{"compound": "Sc2In2GaN5", "space_group": "R-3m", "method": "DFT (PBEsol)", "static dielectric constant κ": 43.0}
{"compound": "ZnCa2O2ClBr", "space_group": "No. 107", "system": "on the lattice of Sr2ZnO2ClBr", "method": "r2SCAN meta-GGA", "static dielectric constant κ": 21.2}
{"compound": "ordered K0.5Rb1.5PtH2", "space_group": "No. 115", "system": "-2.4% uniaxial strain along [100], other dimensions held", "method": "DFT (PBEsol)", "static dielectric constant κ": 7.0}
{"compound": "Al4ZnAs4S", "space_group": "No. 160", "system": "+2.4% biaxial strain in the (0001) plane", "method": "r2SCAN meta-GGA", "static dielectric constant κ": 10.7}
{"compound": "TlRbO2", "space_group": "No. 160", "method": "SOGGA", "remark": "doubtful", "static dielectric constant κ": 13.4}
{"compound": "LuGe2NbO8", "space_group": "I-4", "method": "DFT (PBEsol)", "static dielectric constant κ": 23.5}
{"compound": "As2O3", "space_group": "P31c", "system": "at 2.5 GPa", "method": "r2SCAN meta-GGA", "static dielectric constant κ": 9.9, "measured": "As2O3 (senarmontite type, Fd-3m) at ambient pressure: static permittivity = 3.3"}
{"compound": "NaBa2AgBr6", "space_group": "R3", "method": "DFT (PBEsol)", "static dielectric constant κ": 7.6}
{"compound": "Ag3LiI4", "space_group": "No. 121", "system": "+3% biaxial strain in the (001) plane", "method": "r2SCAN meta-GGA", "static dielectric constant κ": 6.2}
{"compound": "K2TeO4", "space_group": "I4/mmm", "method": "r2SCAN meta-GGA", "static dielectric constant κ": 12.3}
{"compound": "wurtz-kesterite ZnAg2SiS4", "method": "r2SCAN meta-GGA", "static dielectric constant κ": 8.5}
{"compound": "BiZrLaO6", "space_group": "No. 149", "method": "r2SCAN meta-GGA", "static dielectric constant κ": 20.0}
{"compound": "MoMgN2", "space_group": "No. 194", "system": "+1% uniaxial strain along [0001]", "method": "r2SCAN meta-GGA", "static dielectric constant κ": 15.4}
{"compound": "BeLi2SiTe4", "space_group": "No. 82", "system": "at 4 GPa", "method": "DFT (PBEsol)", "static dielectric constant κ": 8.9}
{"compound": "ordered Rb0.5Na0.5MgP", "space_group": "No. 99", "system": "on the lattice of KNaMg2P2", "method": "DFT (PBEsol)", "static dielectric constant κ": 14.1}
{"compound": "PbZrCaO5", "space_group": "No. 2", "system": "+2.4% uniaxial strain along [100], other dimensions held", "method": "DFT (PBEsol)", "static dielectric constant κ": 44.3}
{"compound": "InKC2O6", "space_group": "No. 148", "system": "-0.8% biaxial strain in the (0001) plane", "method": "r2SCAN meta-GGA", "static dielectric constant κ": 6.8}
{"compound": "AcLiSbH", "space_group": "No. 156", "method": "r2SCAN meta-GGA", "static dielectric constant κ": 19.3}
{"compound": "Cu2MgSiS4", "space_group": "No. 121", "system": "+0.75% biaxial strain in the (001) plane", "method": "DFT (PBEsol)", "static dielectric constant κ": 9.2}
{"compound": "Ga3BP4", "space_group": "R3m", "system": "+2% uniaxial strain along [0001], other dimensions held", "method": "DFT (PBEsol)", "remark": "doubtful", "static dielectric constant κ": 12.4}
{"compound": "Zn2HgS3", "space_group": "No. 160", "method": "DFT (PBEsol)", "remark": "doubtful", "static dielectric constant κ": 12.4}
{"compound": "ordered Sr0.25Ca0.75O", "space_group": "No. 221", "system": "+1% biaxial strain in the (001) plane", "method": "r2SCAN meta-GGA", "static dielectric constant κ": 19.9}
{"compound": "LiO2Cl", "space_group": "No. 15", "method": "DFT (PBEsol)", "static dielectric constant κ": 8.3}
{"compound": "Bi2GeO5", "space_group": "No. 36", "system": "+1.5% biaxial strain in the (100) plane, other dimensions held", "method": "r2SCAN meta-GGA", "static dielectric constant κ": 32.3}
{"compound": "TaInO4", "space_group": "No. 12", "system": "-0.75% uniaxial strain along [010]", "method": "DFT (PBEsol)", "static dielectric constant κ": 14.3}
{"compound": "wurtzite-derived MoZn3N4", "system": "-2% biaxial strain in the (001) plane", "method": "DFT (PBEsol)", "static dielectric constant κ": 14.1}
{"compound": "AlYO3", "space_group": "No. 62", "system": "-1.2% uniaxial strain along [100]", "method": "r2SCAN meta-GGA", "static dielectric constant κ": 16.9, "measured": "unstrained AlYO3 (Pnma): static permittivity = 16 (298 K)"}
{"compound": "Al2Te2S", "space_group": "No. 1", "method": "r2SCAN meta-GGA", "static dielectric constant κ": 9.3}
{"compound": "Sr2KO6I", "space_group": "No. 148", "system": "+0.75% biaxial strain in the (11-20) plane", "method": "r2SCAN meta-GGA", "static dielectric constant κ": 10.1}
{"compound": "PbSnSi2O8", "space_group": "No. 35", "method": "DFT (PBEsol)", "remark": "doubtful", "static dielectric constant κ": 20.7}
{"compound": "ScLiCs2Cl6", "space_group": "No. 164", "system": "on the lattice of Cs2LiAlCl6", "method": "DFT (PBEsol)", "static dielectric constant κ": 7.9}
{"compound": "CaCsH2F", "space_group": "No. 123", "method": "SOGGA", "static dielectric constant κ": 9.4}